DFT results

We ran RPA@r2SCAN on RhLi3H6 (C2/m, No. 12) and found that its formation enthalpy is -0.4 eV atom⁻¹.
When Ti3GaC (Pm-3m) is calculated with PBEsol, the formation enthalpy is -0.7 eV atom⁻¹.
We ran rVV10 on C22H12S4 (P-1, No. 2) (remark: doubtful: the cell isn't fully relaxed) and found that its formation enthalpy is 0.0 eV atom⁻¹.
We ran SevenNet-l3i5 (machine-learned potential) on Sc2Mg3O6 (R3m, No. 160) and found that its formation enthalpy is -3.0 eV atom⁻¹.
We ran PBEsol on CrZr2HfC4 (C2/m, No. 12) and found that its formation enthalpy is -0.6 eV atom⁻¹.
We ran rVV10 on Li4H16Sb3PC4O12 (P1) (remark: doubtful: the cell isn't fully relaxed) and found that its formation enthalpy is -1.0 eV atom⁻¹.
When sodium hexachloropalladate(IV) (R-3, No. 148) is calculated with r2SCAN+D3(BJ), the formation enthalpy is -1.3 eV atom⁻¹.
We ran MS-PBEl on SnTiPtSe6 (P-31c) (remark: doubtful: it includes the strain energy of another functional's geometry) and found that its formation enthalpy is -0.5 eV atom⁻¹.
We ran PET-OMat-S+D3(BJ) (machine-learned potential) on VNa2LiSe4 (I-42m, No. 121) and found that its formation enthalpy is -0.8 eV atom⁻¹.
When Ru8Ag (I4/mmm) is calculated with MACE-MPA-0 (machine-learned potential), the formation enthalpy is 0.3 eV atom⁻¹.
When Ni8ZrHfAs4 (Cmmm, No. 65) is calculated with MACE-MPA-0 (machine-learned potential), the formation enthalpy is -0.5 eV atom⁻¹.
We ran WC on ZnHfO3 (Amm2) and found that its formation enthalpy is -2.3 eV atom⁻¹.
We ran vdW-DF-cx on NiCrF6 (R-3, No. 148) (remark: doubtful: it includes the strain energy of another functional's geometry) and found that its formation enthalpy is -2.2 eV atom⁻¹.
When ZnCuPtSc (F-43m, No. 216) is calculated with HSE06, the formation enthalpy is -0.7 eV atom⁻¹.
We ran MACE-MPA-0 (machine-learned potential) on Ti6CrNi5 (Cmmm) and found that its formation enthalpy is -0.3 eV atom⁻¹.
We ran r2SCAN on MgCoIrSn (F-43m) and found that its formation enthalpy is -0.2 eV atom⁻¹.